Calculated properties

hydroxylated α-cristobalite SiO2(101) (single silanols, 4.9 OH/nm²), band of the umbrella of CH3 bonded to Si (2 modes per cell) at the reacting site after the step O-H* + SiMe3(NEt2) → O-SiMe2(NEt2)* + CH4, slab model with a cell area of 1.6 nm² by r²SCAN+rVV10 (remark: such values missed their lab check in r2SCAN+rVV10; the product may have lower forms) => intensity-weighted mean harmonic frequency 1275 cm⁻¹, harmonic wavenumber after deuteration (H → D) 1014 cm⁻¹